Computed values

At the B3LYP-D4/C-PCM with no outer waters level, [Fe(C3H4N2)(OH)(H2O)4]+ in water (octahedral, quintet, ligand bound by 1 ring N, protonated at ring N; ligand, in any protonation state: pyrazole) shows a Fe–N(ring) bond length of 2.183 Å, a Fe–O(hydroxo) bond length of 1.970 Å, a shortest iron–water bond length of 2.215 Å and a longest Fe–water bond distance of 2.233 Å. At the B3LYP-D4/C-PCM with no outer waters level, aqueous-phase [Fe(CH2N4)(OH)(H2O)4]2+ (octahedral, sextet, ligand bound by 1 ring N, protonated at ring N; ligand, in any protonation state: tetrazolate) shows a Fe–N(ring) bond length of 2.141 Å, a Fe–O(hydroxo) bond length of 1.825 Å, a shortest iron–water bond length of 2.091 Å and a longest Fe–water bond distance of 2.155 Å.